{"formula": "trigonal C₆Hf₂Nb₃Ta", "sg": "P3̄m1", "case": "neutral Nb vacancy defect (site 2 of 2), 48-atom cell", "xc": "r²SCAN", "near-Fermi-level density of states (DOS, window half-width ≈ 0.4 eV) [states/eV per atom]": 0.269}
{"formula": "WRh2Co", "sg": "Ama2", "case": "neutral Co-on-W antisite, 32-atom cell", "xc": "r²SCAN", "near-Fermi-level density of states (DOS, window half-width ≈ 0.4 eV) [states/eV per atom]": 0.589, "spin polarisation near the Fermi level [%]": -14.83, "maximum spin magnetic moment on a single atom [Bohr magnetons]": 2.271}
{"formula": "monoclinic Co₂Lu₂Mg₃Y₂", "sg": "P2/m", "xc": "r²SCAN", "near-Fermi-level density of states (DOS, window half-width ≈ 0.4 eV) [states/eV per atom]": 0.802, "energy of mixing ΔE_mix (reference states: Mg₃Y₄Co₂ and Mg₃Lu₄Co₂, both in space group P2/m) [meV atom⁻¹]": 9.949}
{"formula": "tetragonal In₂Pt₉Zn", "sg": "P4/mmm", "case": "neutral antisite In on the Pt sublattice (site 3 of 4), 24-atom cell", "xc": "HSE06", "near-Fermi-level density of states (DOS, window half-width ≈ 0.4 eV) [states/eV per atom]": 0.446}
{"formula": "NTi₂Zn MAX phase", "case": "As replacing N, 1 in 8", "xc": "r²SCAN", "near-Fermi-level density of states (DOS, window half-width ≈ 0.4 eV) [states/eV per atom]": 0.533}
{"formula": "orthorhombic MoNbSe₈Ta₂", "sg": "Imm2", "case": "neutral Ta vacancy defect, 24-atom cell", "xc": "rVV10", "near-Fermi-level density of states (DOS, window half-width ≈ 0.4 eV) [states/eV per atom]": 0.559}
{"formula": "monoclinic Fe₂Ni₅Pt₅", "sg": "C2/m", "case": "neutral Pt vacancy defect (next to 2 Fe, 7 Ni and 3 Pt), 36-atom cell", "xc": "r²SCAN", "near-Fermi-level density of states (DOS, window half-width ≈ 0.4 eV) [states/eV per atom]": 0.806, "spin polarisation near the Fermi level [%]": -58.32, "net μ_spin per cell [Bohr magnetons]": 36.51, "maximum spin magnetic moment on a single atom [Bohr magnetons]": 3.375}
{"formula": "triclinic P₄Re₃", "sg": "P1̄", "case": "Fe replacing Re (11-fold site), 1 in 15", "xc": "HSE06", "near-Fermi-level density of states (DOS, window half-width ≈ 0.4 eV) [states/eV per atom]": 0.291}